Computed values

- C4H5BrClN3 [P-1, #2]: optB86b-vdW (remark: doubtful) hole effective mass (harmonic mean over directions) 1.987 m0
- Ge2Bi2S2Te3 [R3m, #160], (0001) in-plane biaxial strain of +0.8%: r²SCAN+rVV10 hole effective mass (harmonic mean over directions) 0.428 m0, strain energy E_s 0.849 meV per atom, direction-averaged in-plane stress σ_ip (positive for tension) 0.655 GPa
- BaPbHf2O6 [Pmm2], +4.5% shear strain between [001] and [010]: vdW-DF-cx (remark: doubtful) hole effective mass (harmonic mean over directions) 1.574 m0
- Na2TlNbO4 [I-42m, #121], (110) in-plane biaxial strain of +1%: DFT-LDA hole effective mass (harmonic mean over directions) 1.978 m0, strain energy E_s 0.463 meV per atom, direction-averaged in-plane stress σ_ip (positive for tension) 0.471 GPa
- Cd6MgZnS6Se2 [Fmm2, #42], (010) in-plane biaxial strain of +2.4%: AK13 hole effective mass (harmonic mean over directions) 0.694 m0
- GaSiO3 [P-31m, #162], shear strain of +0.75% between the [1-100] and [0001] directions: LAK (remark: doubtful: the cell may not be fully relaxed) hole effective mass (harmonic mean over directions) 0.616 m0, strain energy E_s 0.040 meV per atom, shearing stress 0.014 GPa
- C4H6N2Se3 [P21/c, #14]: DFT-LDA hole effective mass (harmonic mean over directions) 4.118 m0
- Sr4CaSnS6 [C2/m, #12]: r2SCAN meta-GGA (remark: doubtful) hole effective mass (harmonic mean over directions) 2.675 m0
- Si2CN4 [Aea2, #41]: DFT (PBEsol) (remark: doubtful) hole effective mass (harmonic mean over directions) 1.951 m0
- PbMn2F6 [P-31m, #162], with the lattice vectors of PbCo2F6: r²SCAN+rVV10 (remark: doubtful) hole effective mass (harmonic mean over directions) 3.038 m0
- RbMg3CdP3 [Pmm2, #25]: mBEEF (remark: doubtful) hole effective mass (harmonic mean over directions) 0.995 m0
- Mg7S5Se2 [R-3m], -2.4% biaxial strain in the (0001) plane: DFT-LDA hole effective mass (harmonic mean over directions) 0.488 m0
- InSc2Al4N7 [R3m, #160], (0001) in-plane biaxial strain of -2%: r2SCAN meta-GGA hole effective mass (harmonic mean over directions) 0.761 m0, strain energy E_s 12.22 meV per atom, direction-averaged in-plane stress σ_ip (positive for tension) -7.990 GPa
- RbCrS2O8 [P-3, #147], shear strain of +3.6% between the [0001] and [1-100] directions: DFT (PBEsol) (remark: doubtful) hole effective mass (harmonic mean over directions) 7.587 m0
- Ge8H19AlCl2N2 [P21, #4]: mBJ (remark: doubtful) hole effective mass (harmonic mean over directions) 5.491 m0
- SrGe2Te3 [Immm, #71]: DFT-LDA (remark: doubtful) hole effective mass (harmonic mean over directions) 0.119 m0